{"compound": "Sr3WO6", "space_group": "C2/m", "method": "r2SCAN meta-GGA", "remark": "without LO-TO splitting", "highest Γ-point phonon frequency [cm^-1]": 810}
{"compound": "gillespite-type BaCrSi4O10", "method": "r2SCAN+U", "remark": "without LO-TO splitting", "highest Γ-point phonon frequency [cm^-1]": 1281}
{"compound": "CuZrTiO5", "space_group": "P212121, orthorhombic", "method": "r2SCAN meta-GGA", "remark": "without LO-TO splitting", "highest Γ-point phonon frequency [cm^-1]": 754}
{"compound": "SrCaCdP2", "space_group": "Cmc21, orthorhombic", "method": "r2SCAN+rVV10", "remark": "without LO-TO splitting", "highest Γ-point phonon frequency [cm^-1]": 290}
{"compound": "Cs3AlTe3", "space_group": "P21/c, monoclinic", "method": "r2SCAN+rVV10", "remark": "without LO-TO splitting", "highest Γ-point phonon frequency [cm^-1]": 328}
{"compound": "Na2UO2Se2", "space_group": "C2/m, monoclinic", "method": "r2SCAN meta-GGA", "remark": "without LO-TO splitting", "highest Γ-point phonon frequency [cm^-1]": 767}
{"compound": "FrNiAlF6", "space_group": "Imma, orthorhombic", "method": "r2SCAN+U", "remark": "without LO-TO splitting", "highest Γ-point phonon frequency [cm^-1]": 617}
{"compound": "MnAl2Se2S2", "space_group": "C2", "method": "r2SCAN meta-GGA", "remark": "without LO-TO splitting", "highest Γ-point phonon frequency [cm^-1]": 431}